Calculated properties

At the hybrid DFT (HSE06) level, a single H trapped at an O vacancy in amorphous Sn–Zn–O with an Sn:Zn cation ratio of 1:2 (remark: a learned potential made the glass; not checked against measurements; the RPA puts such levels lower in energy; some of its traps are shallow in r2SCAN, and may ionise in a larger cell) shows a standard deviation of the ε(+1/-1) transition level across defect sites of 0.35 eV and a standard deviation among sites of the charge-state transition level (+1/-1), after any energetically downhill hop in either charge state of 0.31 eV.
At the HSE06 (relaxed in HSE06) level, oxygen vacancy in amorphous indium–hafnium oxide (In:Hf atomic ratio 5:1) (remark: a learned potential made the glass; not checked against measurements; the RPA puts such levels lower in energy; leaves out sites that trap nothing; some of its traps are shallow in r2SCAN, and may ionise in a larger cell) shows a standard deviation of the ε(+2/0) transition level across defect sites of 0.34 eV and a standard deviation among sites of the charge-state transition level (+2/0), after any energetically downhill hop in either charge state of 0.33 eV.
According to HISS, an O vacancy in amorphous In2O3 (in cells of 150 atoms) (remark: a learned potential made the glass; not checked against measurements; leaves out sites that trap nothing; some of its traps are shallow in r2SCAN, and may ionise in a larger cell) has a standard deviation of the ε(+2/0) transition level across defect sites of 0.30 eV and a standard deviation among sites of the charge-state transition level (+2/0), after any energetically downhill hop in either charge state of 0.20 eV.
At the DFT (r2SCAN) level, amorphous indium aluminum oxide (In:Al = 2:1 in atomic ratio) with interstitial hydrogen (remark: a learned potential made the glass; not checked against measurements; the RPA puts such levels lower in energy) shows a standard deviation of ε(+1/-1) across sites (hydride only for q = -1) of 0.17 eV.
According to HSE06 (relaxed in HSE06), H interstitial in amorphous Al-Sn-Zn-O (Al:Sn:Zn = 1:2:4) (remark: a learned potential made the glass; not checked against measurements; the RPA puts such levels lower in energy) has a standard deviation of ε(+1/-1) across sites (hydride only for q = -1) of 0.25 eV.
At the HSE06 (relaxed in HSE06) level, a single H trapped at an O vacancy in amorphous Ga–Sn–O with an Ga:Sn cation ratio of 1:1 (remark: a learned potential made the glass; not checked against measurements; the RPA puts such levels lower in energy; some of its traps are shallow in r2SCAN, and may ionise in a larger cell; at some sites another trap is over 1 eV lower) shows a standard deviation of the ε(+1/-1) transition level across defect sites of 0.33 eV and a standard deviation among sites of the charge-state transition level (+1/-1), after any energetically downhill hop in either charge state of 0.45 eV.